Calculated properties

At the scalar-relativistic r²SCAN level, a two-atom system of uncharged H and Xe in free space (lowest electronic state found, interaction energy divided by the bare nuclear Coulomb repulsion) (remark: not checked against measurements) shows a screening function of the repulsive pair potential at 2 Å of 0.00122, a screening function of the repulsive pair potential at 2.2 Å of 0.000638, a screening function of the repulsive pair potential at 2.4 Å of 0.000306, a screening function of the repulsive pair potential at 2.6 Å of 0.000123 and a screening function of the repulsive pair potential at 2.8 Å of 2.43e-05.
At the scalar-relativistic r²SCAN level, a two-atom system of uncharged He and Mn in free space (lowest electronic state found, interaction energy divided by the bare nuclear Coulomb repulsion) (remark: not checked against measurements) shows a screening function of the repulsive pair potential at 0.25 Å of 0.260, a screening function of the repulsive pair potential at 0.3 Å of 0.206, a screening function of the repulsive pair potential at 0.35 Å of 0.163, a screening function of the repulsive pair potential at 0.4 Å of 0.131, a screening function of the repulsive pair potential at 0.45 Å of 0.106 and a screening function of the repulsive pair potential at 0.5 Å of 0.0870.
According to scalar-relativistic r²SCAN, a two-atom system of uncharged Ga and Ir in free space (lowest electronic state found, interaction energy divided by the bare nuclear Coulomb repulsion) (remark: not checked against measurements; lacks spin-orbit coupling, which matters here) has a screening function of the repulsive pair potential at 1.6 Å of 0.000369, a screening function of the repulsive pair potential at 1.8 Å of 1.47e-05, a screening function of the repulsive pair potential at 2 Å of -0.000146 and a screening function of the repulsive pair potential at 2.2 Å of -0.000212.
At the scalar-relativistic r²SCAN level, a two-atom system of uncharged Pd and Ag in free space (lowest electronic state found, interaction energy divided by the bare nuclear Coulomb repulsion) (remark: not checked against measurements) shows a screening function of the repulsive pair potential at 0.35 Å of 0.0954, a screening function of the repulsive pair potential at 0.4 Å of 0.0748, a screening function of the repulsive pair potential at 0.45 Å of 0.0603, a screening function of the repulsive pair potential at 0.5 Å of 0.0496, a screening function of the repulsive pair potential at 0.6 Å of 0.0340 and a screening function of the repulsive pair potential at 0.7 Å of 0.0227.
At the scalar-relativistic r²SCAN level, an isolated pair of neutral B and Ta atoms (lowest electronic state found, the interaction energy over the bare nuclei's repulsion) (remark: not checked against measurements) shows a screening function of the repulsive pair potential at 0.45 Å of 0.0668, a screening function of the repulsive pair potential at 0.5 Å of 0.0540 and a screening function of the repulsive pair potential at 0.6 Å of 0.0363.
At the scalar-relativistic r²SCAN level, a two-atom system of uncharged H and Bi in free space (lowest electronic state found, interaction energy divided by the bare nuclear Coulomb repulsion) (remark: not checked against measurements; lacks spin-orbit coupling, which matters here) shows a screening function of the repulsive pair potential at 0.5 Å of 0.0634, a screening function of the repulsive pair potential at 0.6 Å of 0.0438, a screening function of the repulsive pair potential at 0.7 Å of 0.0308, a screening function of the repulsive pair potential at 0.8 Å of 0.0217, a screening function of the repulsive pair potential at 0.9 Å of 0.0149 and a screening function of the repulsive pair potential at 1 Å of 0.00978.
At the scalar-relativistic r²SCAN level, a two-atom system of uncharged Ba and Lu in free space (lowest electronic state found, interaction energy divided by the bare nuclear Coulomb repulsion) (remark: not checked against measurements) shows a screening function of the repulsive pair potential at 0.9 Å of 0.00733, a screening function of the repulsive pair potential at 1 Å of 0.00522, a screening function of the repulsive pair potential at 1.1 Å of 0.00376, a screening function of the repulsive pair potential at 1.2 Å of 0.00273, a screening function of the repulsive pair potential at 1.3 Å of 0.00200 and a screening function of the repulsive pair potential at 1.4 Å of 0.00146.
According to scalar-relativistic r²SCAN, an isolated pair of neutral Ar and Fe atoms (lowest electronic state found, the interaction energy over the bare nuclei's repulsion) (remark: not checked against measurements) has a screening function of the repulsive pair potential at 0.5 Å of 0.0674, a screening function of the repulsive pair potential at 0.6 Å of 0.0464, a screening function of the repulsive pair potential at 0.7 Å of 0.0300, a screening function of the repulsive pair potential at 0.8 Å of 0.0197, a screening function of the repulsive pair potential at 0.9 Å of 0.0138 and a screening function of the repulsive pair potential at 1 Å of 0.0101.